Computed values

crystal; symmetry; case; functional; remark; isotropic component of the ⁹¹Zr hyperfine tensor [MHz]
hafnium zirconate (HfZrO4); Pc, monoclinic; N(O)-N(O) associate, polar orthorhombic phase, Hf and Zr in alternate (001) planes, charge +1, spin 1/2, on the O site with 1 Hf and 2 Zr at a mean 2.11 Å and the O site with 1 Hf and 2 Zr at a mean 2.11 Å, about C1 symmetry, nucleus: Zr with 5 O at 2.05 to 2.22 Å and 2 N at 2.06 to 2.20 Å, 2.06 Å from the atom with the most spin; r2SCAN on HSE06 geometries; "the isotropic part is numerically unsure by about 3 MHz; the isotropic part lacks core polarization; in a test radical the isotropic part was over 25% off the all-electron value"; 8.65
m-zirconium(IV) oxide; -; Sr(Zr)-Nb(Zr) associate, charge -2, spin 1/2, about C1 symmetry, nucleus: Zr with 7 O at 2.06 to 2.27 Å, 3.41 Å from the atom with the most spin; PBEsol on HSE06 geometries; "hardly checked against measurements for such a metal; the isotropic part is numerically unsure by about 3 MHz; the isotropic part lacks core polarization"; -10.9